DFT results

[HSE06-D3(BJ)//r2SCAN+rVV10] amorphous SiO2 with 4.1 OH per nm², reaction O-H* + InMe3 → O-InMe2* + CH4 (first ligand exchange), 1.45 nm² cell (remark: not checked against measurements; one patch of a glass that a learned potential made): adsorption energy before reaction (negative if bound) = -0.80 eV, reaction energy (from the separated reactants to the separated products) = -1.87 eV, reaction energy (from the separated reactants to the adsorbed products, before desorption) = -1.96 eV, desorption energy of the gaseous product = 0.09 eV
[r2SCAN ΔSCF] indium gallium zinc oxide (space group #10), In vacancy, Ga and Zn ordered in rows, charge -3, on the In site with 6 O at 2.15 to 2.21 Å, atom: In with 6 O at 2.06 to 2.32 Å, 3.2 Å from the defect (remark: such values missed their lab check, which had only other elements): core-level In 3d binding-energy shift (relative to the same site in the perfect crystal) = -1.21 eV, core-level In 3d binding-energy shift (relative to the mean over In's sites in the perfect crystal) = -1.23 eV, initial-state part of the In 3d shift (relative to the same site in the perfect crystal) = -1.22 eV, final-state (screening) part of the In 3d shift (relative to the same site in the perfect crystal) = 0.01 eV
[r2SCAN+rVV10] zirconium-doped wurtzite Al0.75Sc0.25N (6.25% of the cation sites) with 2.08% compensating cation vacancies, (0001) film at -2% biaxial strain, one quasi-random Al32Sc12Zr3N48 cell, single domain (remark: this method missed its lab check): piezoelectric constant d33,f of a clamped film (along its normal) = 9.14 pm/V
[a collision-limit estimate on r2SCAN-D4//PBE0-D3(BJ)] gas-phase reaction TaOCl3 → TaOCl2 + Cl (remark: not checked against measurements): log10 of an upper bound on the high-pressure rate constant in s⁻¹ (200 °C) = -35.2, log10 of an upper bound on the high-pressure rate constant in s⁻¹ (300 °C) = -26.1, log10 of an upper bound on the high-pressure rate constant in s⁻¹ (400 °C) = -19.7
[r2SCAN+rVV10] P21/c monoclinic phase of HfO2 with Er dopants at 18.8% of cation sites and charge-neutralizing O vacancies at 4.69% of sites, stress-free, one quasi-random Hf26Er6O61 cell: mean Bader charge of Er = 2.21 e, mean Bader charge of Hf = 2.71 e, mean Bader charge of O = -1.37 e
[rev-vdW-DF2 on r2SCAN+rVV10 geometries] h-BN monolayer, free-standing, with a 21.8° tilt grain boundary of 5- and 7-membered rings with like-atom B-B bonds, and one Ag atom (remark: the same calculation in r2SCAN+rVV10 missed its lab check): binding energy (at its deepest site, against the free atom, positive if bound) = 0.63 eV, energy relative to the free atom (at the transition state for passing through) = 4.84 eV, energy relative to an adatom on the pristine sheet (at its deepest site) = -0.45 eV, energy relative to an adatom on the pristine sheet (at the transition state for passing through) = 5.02 eV
[r2SCAN+rVV10] single Mo atom on freestanding 1H-MoSe2 monolayer with one Se vacancy in the top Se layer, where it lands from above, in a periodic sheet of 80 atoms: highest filled level relative to the vacuum (on the atom's side) = -5.01 eV, lowest empty level relative to the vacuum (on the atom's side) = -4.40 eV
[transition-state theory on r2SCAN+rVV10] bare Cu(111), bis(ethylcyclopentadienyl)ruthenium adsorbed on a full inhibitor layer of ethanol (bound by EtOH → C2H5O* + ½ H2; 4.7 per nm²), 1.48 nm² cell (remark: not checked against measurements; with estimated vibrations): log10 of the rate constant of molecular desorption in s⁻¹ (150 °C) = 12.7
[harmonic transition-state theory on rev-vdW-DF2] Zn(C2H5)2F* → Zn(C2H5)F* + C2H5* on Ir(111) (remark: this method missed its lab check on barriers; no saddle, as the path falls straight to the products; a reactant or product has no intact minimum): log10 of the backward rate constant in s⁻¹ (300 °C, per site at unit coverages) = -1.2
[rev-vdW-DF2] the reaction cyclo[CH2CH2CH2CH2CH]* → cyclo[CH2CH2CH2CHCH]* + H* on Si-terminated TaSi2(10-12) (remark: this method missed its lab check): activation barrier from the adsorbed reactant = 1.06 eV
[CCSD(T)//ωB97X-D3(BJ)] gas-phase DI channel e⁻ + AlH(NH2)2 → 2e⁻ + Al(NH2)2⁺ + H (remark: not checked against measurements): thermochemical threshold energy at 0 K = 10.38 eV
[transition-state theory on HSE06-D3(BJ)//r2SCAN+rVV10 with a ωB97M-V cluster correction] H-terminated Si(100)-(2×1) with one H per dimer atom, reaction Si-H* + Si2H6 → Si-SiH3* + SiH4 (ligand exchange on a hydrogen-ended surface), 1.18 nm² cell (remark: not checked against measurements): log10 of the rate constant of crossing the barrier in s⁻¹ (from the adsorbed state, 300 °C) = -9.8, log10 of the rate constant of crossing the barrier in s⁻¹ (from the adsorbed state, 400 °C) = -6.5
[RPBE ΔSCF on r2SCAN+rVV10 geometries] gaseous di-sec-butylamine (HNsBu2), C atom (bonded to 3 H and C; the 2nd highest in binding energy of 3 such), isolated molecule: core-level C 1s binding energy (from the vacuum level, calibrated to one measured line) = 290.07 eV, core-level C 1s binding-energy shift (relative to C bonded to 4 H in gaseous CH4) = -0.77 eV
[scalar-relativistic r2SCAN] V + Kr system (two neutral atoms in free space), lowest electronic state found: energy of the next electron configuration found above the lowest (0.6 Å apart) = 0.79 eV, energy of the next electron configuration found above the lowest (0.8 Å apart) = 0.56 eV, energy of the next electron configuration found above the lowest (1 Å apart) = 0.59 eV, energy of the next electron configuration found above the lowest (1.1 Å apart) = 0.89 eV, energy of the next electron configuration found above the lowest (1.2 Å apart) = 0.06 eV, energy of the next electron configuration found above the lowest (1.3 Å apart) = 0.01 eV
[transition-state theory on ωB97M-V//PBE0-D3(BJ)] gas-phase reaction Ta(iBu)Cl4 → TaHCl4 + Me2C=CH2 (remark: not checked against measurements; the saddle lies below the separated products): log10 of the high-pressure rate constant in s⁻¹ (200 °C) = 3.4, log10 of the high-pressure rate constant in s⁻¹ (300 °C) = 5.1, log10 of the high-pressure rate constant in s⁻¹ (400 °C) = 6.3
[PBE0-D3(BJ)] gas-phase reaction SnCl3(acac) → SnCl2(acac) + Cl, acac: acetylacetonato: Sn-Cl distance to the leaving ligand in the reactant = 2.334 Å, total Wiberg-Mayer bond order to the leaving ligand = 0.77, relaxed force constant of the bond that breaks = 208 N/m, Bader charge on the leaving ligand in the reactant = -0.57 e, electronic dissociation energy to unrelaxed fragments = 355 kJ/mol
[rev-vdW-DF2] single O-for-Al substitution 2.2 Å under the mixed Al–Ir termination of IrAl(110), O relaxes off the site (remark: this method missed its lab check on pure metals; metastable, as the impurity lies over 1 eV lower away from the site): substitution energy (O taken from gaseous H2O minus H2, Al returned to solid Al) = 6.15 eV
[r2SCAN ΔSCF on r2SCAN+rVV10 geometries] bare CoSi2(111), ending in a Si-Co-Si trilayer, Cl atom (bonded to Hf; one of 2 alike) of intact adsorbed HfCl4, coverage 0.91 per nm² (remark: not checked against measurements; at best metastable, as a reacted form is lower): core-level Cl 2p3/2 binding-energy shift (relative to Cl bonded to Hf in gaseous HfCl4, after adding the adsorbate-free surface's work function) = -2.60 eV, initial-state part of the Cl 2p3/2 shift (relative to Cl bonded to Hf in gaseous HfCl4, after adding the adsorbate-free surface's work function) = -0.56 eV, final-state (screening) part of the Cl 2p3/2 shift (relative to Cl bonded to Hf in gaseous HfCl4, after adding the adsorbate-free surface's work function) = -2.04 eV
[PBEsol] AlN(10-10), with one F on each top Al and one H on each top N, band of the antisymmetric Al-N stretch of NH bonded to three Al (mixed with the skeletal bend at NH bonded to three Al; skeletal bend at Al bonded to F and three N; 7 modes per cell), 0.9 nm² cell (remark: not checked against measurements; rough, from few k-points): infrared intensity (per cell, summed over both in-plane directions) = 2000 km/mol
[r2SCAN] substitutional Cl at the O site in a-InGaZnO with In:Ga:Zn = 3:1:1, at an O site originally bonded to In at 2.06 Å, In at 2.06 Å, In at 2.17 Å, Fermi level at the conduction band minimum, against ½Cl2 and ½O2 (remark: a learned potential made the glass; not checked against measurements; one site in one model): formation energy (charge +1) = 0.80 eV
[LDA] wurtzite Al0.75Sc0.25N with Gd on 16.7% of the cation sites, stress-free, one quasi-random Al28Sc12Gd8N48 cell, single domain (remark: not checked against measurements): piezoelectric constant e33 = 2.64 C/m², piezoelectric constant e31 = -0.77 C/m², piezoelectric constant e15 = -0.35 C/m², piezoelectric constant e31,f of a clamped film = -2.63 C/m²
[binary-encounter-Bethe (BEB) theory on Hartree-Fock orbitals with an ωB97M-V threshold] gaseous RhMe(CO), name: carbonyl(methyl)rhodium (remark: not checked against measurements; Hartree-Fock's electronic state may differ from DFT's): total electron-impact ionization cross section at 50 eV = 11.1 Å², total electron-impact ionization cross section at 70 eV = 11.9 Å², total electron-impact ionization cross section at 100 eV = 11.8 Å², total electron-impact ionization cross section at 200 eV = 9.70 Å², total electron-impact ionization cross section at 500 eV = 5.90 Å², total electron-impact ionization cross section at 1000 eV = 3.63 Å²
[PBE0-D3(BJ)/SMD//B3LYP-D4] aqueous cleavage of the Si-O bond of Si(OSiH3)F2-OSiH3 (a cluster model of SiO2) by water (helped by NH4⁺), 3 further explicit waters, etchant at 1 mol/L, associative path (remark: this method missed its lab check): Gibbs energy of the reactant complex relative to the separated reactants (25 °C) = 39.4 kJ/mol, Gibbs energy of the first transition state relative to the separated reactants (Si-O forms, 25 °C) = 52.2 kJ/mol, Gibbs energy of the first intermediate relative to the separated reactants (adduct, 25 °C) = 44.4 kJ/mol, Gibbs energy of the second transition state relative to the separated reactants (H transfer, 25 °C) = 44.7 kJ/mol, Gibbs energy of the second intermediate relative to the separated reactants (adduct, 25 °C) = 40.6 kJ/mol, Gibbs energy of the third intermediate relative to the separated reactants (adduct, 25 °C) = 51.6 kJ/mol
[PBEsol + a Boltzmann size-effect model] B19 MoRh (space group #51), (001) top surface, current along [010], single crystal with fully diffuse surfaces (remark: not checked against measurements; its bulk resistivity comes from a calculation that missed its lab check; the lattice has imaginary phonons at 295 K in one or more functionals): square-wire resistivity at 295 K (5 nm wide) = 16.4 μΩ cm, square-wire resistivity at 295 K (10 nm wide) = 13.3 μΩ cm, square-wire resistivity at 295 K (20 nm wide) = 11.4 μΩ cm
[a collision-limit estimate on PBE0-D3(BJ)] gas-phase reaction MoCl4(NMe2) → MoCl3(NMe2) + Cl (remark: not checked against measurements): log10 of an upper bound on the high-pressure rate constant in s⁻¹ (200 °C) = -8.4, log10 of an upper bound on the high-pressure rate constant in s⁻¹ (300 °C) = -4.0, log10 of an upper bound on the high-pressure rate constant in s⁻¹ (400 °C) = -0.9
[optB88-vdW//r2SCAN+rVV10] TiN (100), bare, inhibitor layer of hexanethiol (bound by HexSH → C6H13S* + ½ H2), 1.78 nm² cell (remark: r2SCAN+rVV10 missed its lab check on layers' densities and losses): reaction energy per added molecule (from 3.9 to 4.5 per nm²) = -1.44 eV, reaction energy per added molecule (from 4.5 to 5 per nm²) = -1.91 eV, reaction energy per added molecule (from 5 to 5.6 per nm²) = -1.83 eV
[r2SCAN] carbon (space group #227), in shear on (111) along [11-2], other stresses relaxed: shear modulus (at small strain) = 525 GPa
[r2SCAN-D4//ωB97X-D3(BJ)] gas-phase reaction WOCl4 + CH3OH → WO(CH3O)Cl3 + HCl (remark: the same calculation in ωB97M-V missed its lab check on activation energies): activation enthalpy at 298 K (from separated reactants, singlet path) = -17.1 kJ/mol
[HSE06] missing O atom with 2 H atoms added, near the boundary of amorphous HfO2 on amorphous InGaZn4O7, 6.7 Å into the amorphous InGaZn4O7 from interface 1 (remark: one site in one model; a lower structure may be missing; the passivant doesn't stay bonded at the defect; includes a wider rearrangement of the stack; not checked against measurements): binding energy (positive if bound) relative to 2 free H atoms (Fermi level at the VBM of amorphous InGaZn4O7) = 9.27 eV, binding energy (positive if bound) relative to 2 free H atoms (Fermi level at mid-gap of amorphous InGaZn4O7) = 6.80 eV, binding energy (positive if bound) relative to 2 free H atoms (Fermi level at the CBM of amorphous InGaZn4O7) = 4.32 eV
[optB88-vdW//rev-vdW-DF2] NH2(ads) → NH(ads) + H(ads) on the Rh(211) surface (remark: not checked against measurements): reaction energy (each species adsorbed separately) = 0.25 eV
[ωB97M-V//ωB97X-D3(BJ)] gas-phase dissociation iPrOH⁺ → CH3CH(CH2)OH⁺ (rearranged) + H, parent molecule: isopropanol (remark: not checked against measurements): dissociation energy at 0 K = 0.15 eV
[r2SCAN-D4//ωB97X-D3(BJ)] CrF + F channel of gas-phase CrF2 dissociation (remark: not checked against measurements): bond dissociation energy at 0 K = 5.11 eV